{"compound": "α-cristobalite SiO2(101) slab bearing 4.9 single silanols (≡Si-OH) per square nanometer of surface", "system": "band of the antisymmetric Ge-O stretch of OH bonded to Ge (one mode per cell) at the reacting site after the step Ge-O-H* + HfCl4 → Ge-O-HfCl3* + HCl (earlier: GeCl4 binds at O-H and loses Cl as HCl, then H2O replaces the grafted group's Cl with OH, releasing HCl (three times)), 1.6 nm² per periodic cell", "method": "rev-vdW-DF2", "remark": "not checked against measurements; the product may have lower forms", "out-of-plane IR intensity per cell [km/mol]": 24}